DFT results

* amorphous SiO2 surface with an OH density of 4.1 nm⁻², inhibitor layer of CF3C2H4SH (bound by CF3C2H4SH + OH* → C3H4SF3* + H2O), in-plane cell area 1.45 nm²: HSE06-D3(BJ)//r²SCAN+rVV10 (remark: r2SCAN+rVV10 missed its lab check on layers' densities and losses; one patch of a glass that a learned potential made; the slab has a lower form; this layer may not form) differential reaction energy per molecule between coverages of 0 and 0.7 nm⁻² 0.14 eV, differential reaction energy per molecule between coverages of 0.7 and 1.4 nm⁻² 0.35 eV, differential reaction energy per molecule between coverages of 1.4 and 2.1 nm⁻² 0.24 eV, differential reaction energy per molecule between coverages of 2.1 and 2.8 nm⁻² 0.30 eV
* bare (110) face of molybdenum, inhibitor layer of pentanenitrile (bound by BuCN → C5H8N* + ½ H2), in-plane cell area 1.54 nm²: RPBE//r²SCAN+rVV10 (remark: r2SCAN+rVV10 missed its lab check on layers' densities and losses) differential reaction energy per molecule between coverages of 0 and 0.7 nm⁻² -1.52 eV, differential reaction energy per molecule between coverages of 0.7 and 1.3 nm⁻² -1.50 eV, differential reaction energy per molecule between coverages of 1.3 and 2 nm⁻² -0.82 eV, differential reaction energy per molecule between coverages of 2 and 2.6 nm⁻² 0.29 eV, differential reaction energy per molecule between coverages of 2.6 and 3.3 nm⁻² 1.68 eV
* pristine (001) facet of monoclinic-phase HfO2, ordered monolayer of the phosphonic acid C6H7O3P (R-PO(OH)2 → RPO3H* + H*, R = phenyl, H* on a surface anion): BEEF-vdW on rev-vdW-DF2 geometries (remark: not checked against measurements; a small difference, which magnifies errors; at one density or more, includes a rearrangement of the surface; at one density or more, protons moved, so the layer isn't quite the equation's product) ΔE_rxn per additional molecule for a coverage change from 2.53 to 3.79 nm⁻² (exothermic if negative) -2.0 eV
* Cu(100) (clean surface), ordered monolayer of the phosphonic acid C12H27O3P (R-PO(OH)2 → RPO3H* + ½ H2, R = dodecyl): r²SCAN+rVV10 on rev-vdW-DF2 geometries (remark: not checked against measurements; a small difference, which magnifies errors; at one density or more, a proton has passed between the heads, so the equation gives their average form) ΔE_rxn per additional molecule for a coverage change from 4.51 to 5.26 nm⁻² (exothermic if negative) -2.7 eV
* bare (110) face of tungsten, inhibitor layer of octylphosphonic acid (bound by OctPO3H2 → PC8H18O3* + ½ H2), in-plane cell area 1.48 nm²: r²SCAN+rVV10 (remark: this method missed its lab check on layers' densities and losses) differential reaction energy per molecule between coverages of 0 and 0.7 nm⁻² -3.37 eV, differential reaction energy per molecule between coverages of 0.7 and 1.3 nm⁻² -3.56 eV, differential reaction energy per molecule between coverages of 1.3 and 2 nm⁻² -3.07 eV, differential reaction energy per molecule between coverages of 2 and 2.7 nm⁻² -2.81 eV, differential reaction energy per molecule between coverages of 2.7 and 3.4 nm⁻² -3.65 eV, differential reaction energy per molecule between coverages of 3.4 and 4 nm⁻² -4.37 eV